Hf at an Ta site in a-Ta4N5, averaged over sites / PBEsol on r2SCAN geometries (remark: not checked against measurements; a learned potential made the glass; sites were chosen for an easy hop of the host's atom) / binding energy to a neighbouring Ta vacancy (positive if they attract) 0.13 eV / barrier to hop into a neighbouring Ta vacancy 0.78 eV / activation energy of the vacancy hop relative to Ta's own (barrier difference less binding) -0.30 eV
GaAs (gallium arsenide) (F-43m), As_Ga substitutional defect at a 30° Shockley partial with Ga core, Burgers vector 1/6⟨112⟩, line along ⟨110⟩, glide plane (111), core structure: glide set, with its core atoms paired along the line, one defect per 16.0 Å of line / r2SCAN (remark: this method missed its lab check in Si; includes the potential of a charged line, which depends on the cell) / binding energy to the dislocation (positive if they attract, Fermi level 0.18 eV above the valence band) 1.64 eV / binding energy to the dislocation (positive if they attract, Fermi level 0.88 eV above the valence band) 1.00 eV
(2×2)-O/Ru(0001) (0.25 ML, hcp hollow), C atom (in C6H14NSi; bonded to H, N and 2 C; one of 2 alike) of reacted SiH3(NiPr2) (split into C6H14NSi (on O and Ru) and 3 × H (on Ru)), coverage = 0.99/nm2 / PBEsol ΔSCF on r2SCAN+rVV10 geometries (remark: not checked against measurements; other products may be lower; the hole is probably overscreened in this small cell) / core-level C 1s binding-energy shift (relative to C bonded to H, N and 2 C in gaseous SiH3(NiPr2), after adding the adsorbate-free surface's work function) -0.43 eV
amorphous SiO2 surface bearing 4.1 OH per square nanometer, etch step (*O)SiF3 + NH3(g) → *OH + SiF3(NH2)(g) (NH3 breaking the last Si-O back bond; once the site has reacted with 2 HF), scission of the 1.60 Å bond at the Si with starting bonds Si-F 1.56, 1.57, 1.57 Å and Si-O 1.60 Å, in-plane cell area 1.45 nm² / r2SCAN+rVV10 (remark: one patch of a glass that a learned potential made; one site of one small amorphous model; the surface is metastable, as it has a lower form; so low a frequency is only rough) / lower bound on the transition state's imaginary frequency 199 cm-1
amorphous InGaZnO4 of low density (5.24 g/cm³), O atom (bonded to 2 In and 1 Ga at 1.82 to 2.29 Å), defect-free, quenched sample 3 / r2SCAN with semicore states (remark: such values missed their lab check; a learned potential made the glass) / quadrupole coupling C_Q of ¹⁷O 4.34 MHz
beta-gallium(III) oxide (C2/m), Li_Ga, gallium site having 4 oxygen neighbours, mean distance 1.84 Å, excess of spin-up over spin-down worth 2 μB at charge 0 and 1 μB at charge -1 / DD-r2SCAN (remark: such values missed their lab check) / relaxation energy (charge 0, from the geometry of charge -1) 1.29 eV / Huang Rhys factor (charge 0, from the geometry of charge -1) 30 / effective phonon energy (charge 0, along the 0/-1 configuration coordinate) 37 meV / relaxation energy (charge -1, from the geometry of charge 0) 1.42 eV / Huang Rhys factor (charge -1, from the geometry of charge 0) 30 / effective phonon energy (charge -1, along the 0/-1 configuration coordinate) 43 meV
Rh (Fm-3m), Ni on Rh's site / r2SCAN / local moment on the solute 0.9 μB / change in the total moment from the defect 2.5 μB
polar orthorhombic (Pca21) ZrO2 with Mg on 3.12% of the cation sites and Mo on 3.12% of the cation sites, stress-free, one quasi-random Zr30MgMoO64 cell, single domain, axis 1 the long one and 3 along the polarization as counted from fluorite / LDA (remark: not checked against measurements) / piezoelectric constant d33 -3.5 pm/V / piezoelectric constant d31 -1.9 pm/V / piezoelectric constant d32 -2.8 pm/V / piezoelectric constant d15 -2.6 pm/V / piezoelectric constant d24 9.7 pm/V / piezoelectric constant d33,f of a clamped film (along c) -5.08 pm/V
decomposition of surface-bound CH3CH(CH)NC(CH3)NCH(CH2)CH3 to surface-bound CH3CH(CH)NC(CH3)NCH(CH)CH3 and hydrogen adatom on Co(0001) / rev-vdW-DF2 (remark: this method missed its lab check) / activation barrier from the adsorbed reactant 0.56 eV
amorphous oxide of In and Ga in the atomic ratio 3:1, O atom (bonded to 3 In and 1 Ga; to 2 In and 1 Ga without the defect; 3.52 Å from the defect) at interstitial H (charge -1; as a hydroxyl; nearest metals In at 2.7 Å, In at 2.7 Å, In at 2.7 Å, Ga at 2.8 Å and In at 3.2 Å) / r2SCAN (remark: such values missed their lab check; a learned potential made the glass; metals trap two of the electrons, and in HSE06 such forms are almost never as stable as charge +1; includes a lasting rearrangement of the glass) / quadrupole coupling C_Q of ¹⁷O -4.09 MHz / field-gradient asymmetry η 0.33
gas-phase reaction Hf(OMe)3(OtBu) → Hf(OMe)2(OtBu) + OMe / r2SCAN-D4//PBE0-D3(BJ) (remark: not checked against measurements) / bond dissociation enthalpy at 298 K 459.2 kJ/mol
bcc Mo Σ5 (310)[001] symmetrical tilt grain boundary with Zn impurity, substitutional at a Mo site 2.1 Å from the GB plane, one solute per 0.78 nm² / r2SCAN (remark: this method missed its lab check) / segregation energy from a substitutional site in bulk Mo (negative if bound) -0.19 eV
regular Si-Si bond with added H near the interface of Si4O5N2 on Si(001), at a depth of 1.0 Å in the Si from interface 1 / HISS (remark: one site in one model; one charge is only metastable; the defect moves or rebonds away from this site; the same calculation in HSE06 missed its lab check) / transition level above valence band of Si (0/-1) 1.62 eV
a-Si4O5N2, reaction Si-N + NH3 → Si-NH2 + H-N of one molecule with one Si-N bond, at a typical 1.71 Å bond making Si–N–Si angles of 113° and 129°, target Si bonded to 4 N, leaving N to 3 Si / r2SCAN on r2SCAN+rVV10 geometries (remark: barely checked against measurements; a learned potential made the glass; other bonds change too; probably about 0.2 eV too low, to judge by coupled cluster on molecules; the attacked bond doesn't fully break) / transition-state energy (relative to the free gas and the empty glass) 2.42 eV
the gas-phase reaction B(NHMe)3 → B(NHMe)2 + NHMe / a collision-limit estimate on CCSD(T)//PBE0-D3(BJ) (remark: not checked against measurements) / log10 of an upper bound on the high-pressure rate constant in s⁻¹ (200 °C) -34.2 / log10 of an upper bound on the high-pressure rate constant in s⁻¹ (300 °C) -24.7 / log10 of an upper bound on the high-pressure rate constant in s⁻¹ (400 °C) -18.1
Pca2₁ Hf0.5Zr0.5O2 with Y on 12.5% and Nb on 12.5% of the cation sites, fully relaxed, one Hf12Zr12Y4Nb4O64 special quasirandom structure (SQS), single-domain, x_1 along the long axis and x_3 along P, with P referenced to fluorite / PBEsol (remark: not checked against measurements) / elastic constant C44 80 GPa / elastic constant C55 78 GPa / elastic constant C66 116 GPa
chlorine-terminated m-HfO2(-111) with a Cl surface density of 9.2 nm⁻², ligand transfer Cl* + Hhfac → hfac* + HCl, which hands hfac to a top Hf atom (originally bonded to 4 O and 3 Cl), surface unit cell of 1.31 nm² / transition-state theory on ωB97M-V//r2SCAN+rVV10 (remark: r2SCAN+rVV10 missed its lab check on barriers; a lower path may exist; includes the strain of a crowded layer; the saddle may be that of another motion) / log10 of the rate of crossing the barrier in s⁻¹ (from the gas at 1 Torr, per free site, 150 °C) -10.0 / log10 of the rate of crossing the barrier in s⁻¹ (from the gas at 1 Torr, per free site, 250 °C) -8.1 / log10 of the rate of crossing the barrier in s⁻¹ (from the gas at 1 Torr, per free site, 350 °C) -6.8 / log10 of the rate constant of crossing the barrier in s⁻¹ (from the adsorbed state, 150 °C) -3.6 / log10 of the rate constant of crossing the barrier in s⁻¹ (from the adsorbed state, 250 °C) -0.5 / log10 of the rate constant of crossing the barrier in s⁻¹ (from the adsorbed state, 350 °C) 1.6
ZnO (P63mc) with Cd on 6.25% of the Zn sites (2.6×10²¹ cm⁻³), periodic array of neutral dopants, at the undoped r2SCAN lattice, no spin-orbit coupling / HSE06 on r2SCAN geometries (remark: not checked against measurements) / number of free carriers per dopant in the host's bands 0.00 / calculated band gap of the undoped host 2.514 eV / calculated gap between the doped cell's filled and empty bands (at the sampled k-points) 2.373 eV
loss of SH from gas-phase V(SH)2⁺ to form V(SH)⁺ / ωB97M-V//ωB97X-D3(BJ) (remark: not checked against measurements) / dissociation energy at 0 K 2.32 eV
HgMg2 (Pnma), r2SCAN-relaxed structure, b < a < c / LAK + Boltzmann transport with a constant mean free path (remark: the same calculation in r2SCAN missed its lab check; the mean Hall coefficient's sign depends on the scattering that is assumed) / ordinary weak-field Hall coefficient at 295 K (negative if electron-like) (field along a) 0.653 ×10⁻¹⁰ m³/C / ordinary weak-field Hall coefficient at 295 K (negative if electron-like) (field along b) -2.25 ×10⁻¹⁰ m³/C / ordinary weak-field Hall coefficient at 295 K (negative if electron-like) (field along c) 0.510 ×10⁻¹⁰ m³/C / ordinary weak-field Hall coefficient at 295 K (negative if electron-like) (averaged over directions) -0.362 ×10⁻¹⁰ m³/C
a-InGaZnO (In:Ga:Zn = 1:3:2), O atom (bonded to 1 In and 2 Zn; to 1 In and 3 Zn without the defect; 3.30 Å from the defect) at an O vacancy (charge +2; the missing O was bonded to 2 In and 1 Ga; nearest metals Ga at 2.0 Å, Ga at 2.4 Å, In at 2.4 Å, In at 3.0 Å and Ga at 3.0 Å) / HSE06 on r2SCAN geometries (remark: such values missed their lab check; a learned potential made the glass; includes a lasting rearrangement of the glass) / quadrupole coupling C_Q of ¹⁷O 3.21 MHz
a-HfAl2O5, reaction Al-O + NH3 → Al-NH2 + H-O of one molecule with one Al-O bond, at one 1.83 Å bond picked for a low transition state and for a low product, with the attacked Al bonded to 4 O, and the leaving O to 2 Al and 1 Hf at angles of 109° and 132° to the bond, in the product / r2SCAN+rVV10 (remark: a learned potential made the glass; other bonds change too) / distance from the attacked Al to the leaving O 2.39 Å / distance from the attacked Al to the molecule's N 1.90 Å / distance from the molecule's N to the transferred H 3.34 Å / distance from the leaving O to the transferred H 1.02 Å
gaseous Ta(NtBu)Cl, name: (tert-butylimido)chlorotantalum / ωB97M-V//ωB97X-D3(BJ) (remark: not checked against measurements; spin-contaminated) / vertical ionization energy 7.18 eV / adiabatic ionization energy 6.97 eV / vertical electron affinity 1.36 eV / adiabatic electron affinity 1.77 eV / anion vertical detachment energy 1.98 eV
porous organosilicate glass (SiCOH) with a CH3:Si ratio of 2:3 (Si27C18O45H54 model), reaction Si-O + HCl → Si-Cl + H-O of one molecule with one Si-O bond, at one 1.63 Å bond picked for a low product, with the attacked Si bonded to 3 O and 1 C, and the leaving O to 2 Si at an angle of 151° to the bond, in the product / r2SCAN+rVV10 (remark: the glass is a bond-switching model) / distance from the attacked Si to the leaving O 4.38 Å / distance from the attacked Si to the molecule's Cl 2.07 Å / distance from the molecule's Cl to the transferred H 2.35 Å / distance from the leaving O to the transferred H 0.97 Å
SiCl2I2* on tetragonal MoSi2(110) (Mo/Si termination) / r2SCAN+rVV10//rev-vdW-DF2 (remark: the same calculation in rev-vdW-DF2 missed its lab check on binding energies) / harmonic free energy of adsorption at 10 Pa (200 °C) -1.28 eV / harmonic free energy of adsorption at 10 Pa (300 °C) -1.01 eV / harmonic free energy of adsorption at 10 Pa (400 °C) -0.75 eV
Si-O bond breaking by F⁻ (aqueous, SiO_xN_y cluster model Si(NH2)3-OSiH3), 3 extra explicit H2O, [etchant] = 1 M, associative pathway / ωB97M-V/SMD//B3LYP-D4 (remark: this method missed its lab check) / Gibbs energy barrier at 25 °C (largest rise from the reactants or any minimum reached first) 69.3 kJ/mol / log10 of the Eyring rate per bond in s⁻¹ (25 °C, 1 mol/L of etchant) 0.6 / log10 of the second-order Eyring rate constant per bond in L mol⁻¹ s⁻¹ (25 °C, dilute limit) 0.6
cubic indium(III) oxide, O_i–O_i complex, charge +1, spin 1/2, about C1 symmetry, nucleus: In with 6 O at 2.09 to 2.23 Å, 2.2 Å from the atom with the most spin / HSE06 (remark: the isotropic part lacks core polarization) / isotropic ¹¹⁵In hyperfine coupling a -31.7 MHz / axial ¹¹⁵In hyperfine coupling b (A∥ = a + 2b) -1.01 MHz
gas-phase reaction TiI4 + H2 → TiHI3 + HI / ωB97M-V//PBE0-D3(BJ) (remark: not checked against measurements) / activation enthalpy at 298 K (one step, from separated reactants) 156.7 kJ/mol / Gibbs energy of activation at 298 K and 1 bar (one step, from separated reactants) 186 kJ/mol / Gibbs energy of activation at 500 K and 1 bar (one step, from separated reactants) 206 kJ/mol / Gibbs energy of activation at 700 K and 1 bar (one step, from separated reactants) 227 kJ/mol
AlN (aluminum nitride), Cl_i / r2SCAN with HSE06 band edges (remark: a lower state may be missing; a further charge may be stable) / highest stable charge 1 e / lowest stable charge -1 e
freestanding (100)-oriented cubic Fm-3m ZrO2 thin film with a thickness of 6 cation layers, no adsorbates, symmetry imposed / r2SCAN+rVV10 (remark: not checked against measurements; keeps its phase only while its symmetry is held; the k-mesh can miss a band edge) / electron affinity (from the bulk band edge, mean of both faces) 4.04 eV
amorphous In-Ga-Zn oxide (In:Ga:Zn = 5:1:6), In atom (neighbours O at 2.18, 2.19, 2.21, 2.24 and 2.26 Å; nearest metal Zn at 3.16 Å; 4.48 Å from the defect) at interstitial H (charge 0; as H on metal; nearest metals Zn at 1.8 Å, Zn at 1.8 Å, Zn at 1.8 Å, In at 2.9 Å and Zn at 3.3 Å) / LAK on r2SCAN geometries (remark: a learned potential made the glass; the structure isn't a minimum in HSE06; the isotropic part lacks core polarization; this form is never the stable one in HSE06) / isotropic ¹¹⁵In hyperfine coupling -54.3 MHz / principal ¹¹⁵In hyperfine value (smallest in size) -52.2 MHz / principal ¹¹⁵In hyperfine value (middle in size) -55.1 MHz / principal ¹¹⁵In hyperfine value (largest in size) -55.6 MHz
clean W(110) surface, reaction [S]* + AlMe3 → Me* + [S]AlMe2* (AlMe3 = trimethylaluminium) at a full inhibitor layer of butanethiol (bound by BuSH → C4H9* + S* + ½ H2; 2.7 per nm²), surface cell area 1.48 nm², p = 10 Pa / transition-state theory on rev-vdW-DF2//r2SCAN+rVV10 (remark: not checked against measurements; the product can fall back, so it assumes a further step that takes 1 s; with estimated vibrations) / log10 of the net rate per site in s⁻¹, ignoring competing reactions (150 °C) -17.5 / log10 of the net rate per site in s⁻¹, ignoring competing reactions (250 °C) -17.0 / log10 of the net rate per site in s⁻¹, ignoring competing reactions (350 °C) -16.7